Ta2GaN (P63/mmc), dilute P solute / r2SCAN / heat of solution of P on N's site: 1.17 eV / heat of solution of P on N's site at saturation: 2.68 eV / change of volume by one atom of P on N's site: 12.0 Å³
ε-NTa (P-62m, #189), phosphorus dissolved at low concentration / r2SCAN / heat of solution of P on N's site: 1.99 eV / heat of solution of P on N's site at saturation: 3.66 eV / change of volume by one atom of P on N's site: 11.7 Å³
TiNbN2 (P4/mmm), dilute P solute / r2SCAN / heat of solution of P on N's site: 1.24 eV / heat of solution of P on N's site at saturation: 2.98 eV / change of volume by one atom of P on N's site: 11.0 Å³
AlHf<sub>2</sub>N MAX phase, phosphorus dissolved at low concentration / r2SCAN / heat of solution of P on N's site: -0.75 eV / heat of solution of P on N's site at saturation: 1.88 eV / change of volume by one atom of P on N's site: 13.0 Å³
Hf<sub>3</sub>N<sub>4</sub>Sc (Pm-3m, #221), phosphorus dissolved at low concentration / r2SCAN / heat of solution of P on N's site: 0.14 eV / heat of solution of P on N's site at saturation: 2.64 eV / change of volume by one atom of P on N's site: 12.2 Å³